Mo at an interstitial site (Mo_i) in Si (charge +1, spin 1/2, about C3v symmetry, nucleus: Si with 4 Si at 2.36 to 2.37 Å, 5.93 Å from the atom with the most spin, mean of 3 alike) was studied in PBEsol on HSE06 geometries (remark: sensitive to the k-mesh; the isotropic part lacks core polarization), where its ²⁹Si Fermi contact term equals -4.57 MHz and its ²⁹Si anisotropic HFCC A_aniso (A∥ = A_iso + 2A_aniso) equals -1.24 MHz.